At the DFT (r2SCAN) level, rhombohedral Co$_{3}$Ni$_{3}$Ru (space group R3m) (+2.25% (0001) biaxial strain) shows a spin polarisation near the Fermi level of -56.50 %, a largest spin moment on one atom of 2.035 μB, an energy relative to the unstrained cell of 14.67 meV/atom and a mean in-plane stress, positive in tension of 8.927 GPa.
According to DFT (r2SCAN), monoclinic HgSeTeZn (space group C2) (P1 site ordering, fraction of unlike pairs = 50%) has a mean electron mass of 0.04 electron masses.
At the hybrid DFT (HSE06) level, Ni2AuIn2 (space group P3m1) shows a volume of 16.9 Å³ per atom.
At the WC level, orthorhombic Mn$_{3}$Pd (space group Imm2) shows a density of states within about 0.2 eV of the Fermi level of 1.349 states/eV per atom and a mean Fermi velocity of 2.506 10⁵ m/s.
According to DFT (r2SCAN), rhombohedral Ba$_{2}$BiBr (space group R$\bar{3}$m) (-1% (0001) biaxial strain) has an energy relative to the unstrained cell of 1.173 meV/atom and a mean in-plane stress, positive in tension of -0.396 GPa.
At the DFT (r2SCAN) level, triclinic Cd$_{3}$GeO$_{4}$ (space group P1) (remark: doubtful: two programs disagree under PBEsol) shows a lattice constant b of 5.346 Å.
According to rev-vdW-DF2, rhombohedral BIn$_{4}$N$_{4}$Sb (space group R3m) has a density of states within about 0.2 eV of the Fermi level of 0.136 states/eV per atom.
At the DFT (PBEsol) level, orthorhombic CoFeSi (space group Pnma) (remark: doubtful: the run may have ended in a false, metastable or unconverged electronic or spin state) shows a longest distance from Si to its first shell of neighbours of 2.529 Å.
According to vdW-DF2, Si3CSe8 (space group C2) has an energy of formation of 0.01 eV per atom.
At the DFT (r2SCAN) level, tetragonal P$_{2}$SiSn (space group I$\bar{4}$2d) shows an energy of formation of 0.06 eV per atom.
At the DFT (LDA) level, tetragonal Sb$_{2}$SnZn (space group I$\bar{4}$2d) (uniaxial [100] strain of +1.5%) shows an energy relative to the unstrained cell of 0.969 meV/atom and a uniaxial stress, positive in tension of 0.709 GPa.
According to RPA@PBEsol, Pd2NiSn (space group P4/mmm) (remark: doubtful: it includes the strain energy of another functional's geometry) has an energy of formation of -0.43 eV per atom.
At the DFT (PBEsol) level, tetragonal FeMgSc$_{2}$ (space group P4/mmm) (-2% (001) biaxial strain) shows a volume of 18.6 Å³ per atom.
According to MS-B86bl, trigonal O$_{2}$Pr$_{2}$Te (space group P$\bar{3}$m1) has a density of states within about 0.2 eV of the Fermi level of 1.912 states/eV per atom, a spin polarisation near the Fermi level of 96.79 % and a largest spin moment on one atom of 1.921 μB.
At the hybrid DFT (HSE06) level, hexagonal PSbTi$_{2}$ (space group P6$_{3}$/mmc) (remark: doubtful: it includes the strain energy of another functional's geometry) shows an energy of formation of -1.02 eV per atom.
At the DFT (PBEsol) level, Au6Ge5 (space group C2/m) (on the lattice of Au6Sn5) shows a density of states within about 0.4 eV of the Fermi level of 0.415 states/eV per atom.